Simulation summary

Q: What does r2SCAN+rVV10 give for V4Zn5 (space group I4/mmm)?
A: The ρ is 7.23 g/cm³, the decomposition energy ΔE_d (compound minus competing phases) is 17 meV/atom, the cohesive energy per atom is 3.21 eV atom⁻¹ and the density of states at the Fermi level is 0.59 per eV per atom.

Q: What does r2SCAN+rVV10 give for ordered AlSb0.5P0.5 (space group P-4m2)?
A: The ρ is 3.50 g/cm³, the decomposition energy ΔE_d (compound minus competing phases) is 75 meV/atom and the cohesive energy per atom is 3.87 eV atom⁻¹.

Task: estimate the DFT-r2SCAN result for TmMnGe (space group Pnma).
Answer: ρ 8.56 g/cm³, decomposition energy ΔE_d (compound minus competing phases) -18 meV/atom and density of states at the Fermi level 0.56 per eV per atom

Q: What does r2SCAN+rVV10 give for Bi7VSb24S48 (space group Cm)?
A: The ρ is 5.00 g/cm³, the decomposition energy ΔE_d (compound minus competing phases) is 38 meV/atom and the cohesive energy per atom is 3.31 eV atom⁻¹.